DFT results

## PdNiGe2 (space group Pmc2_1)
PET-MAD-S 1.6 (machine-learned potential) results
cell volume per atom: 14.7 A^3/atom

## β-Sn3N4 (space group P6_3/m), ε_biax = +2% in the (11-20) plane
PBE results
lattice constant c: 3.541 Å
density: 5.619 g/cm³
average nearest-neighbor distance: 2.062 Å
min. Sn–1NN distance: 2.051 Å
maximum first-shell Sn–neighbour separation r_max: 2.088 Å
(11-20) out-of-plane strain: -2.523 %
experiment: unstrained Sn3N4 (γ, spinel, Fd-3m): density 7.42 g/cm³